{"compound": "In3GaSb4", "space_group": "I-42m", "system": "As_{i}", "method": "the study of a defect (r2SCAN+rVV10, against HSE06's band edges)", "defect formation energy at mid-gap under the most favorable growth conditions [eV]": 2.47, "energy to form the interstitial from its elemental reservoir at a mid-gap Fermi level [eV]": 2.00}
{"compound": "Ti35V", "space_group": "P-6m2", "method": "DFT (r2SCAN)", "net magnetization [μB per atom]": 0.00}